Simulation summary

| formula | space group | case | functional | theoretical VBM–CBM gap [eV] |
|---|---|---|---|---|
| GaS (gallium monosulfide) | - | two-dimensional (2D) nanosheet | HSEsol | 3.23 |
| ReVTe4 | P-6m2 | at 3 gigapascals | HSEsol | 0.00 |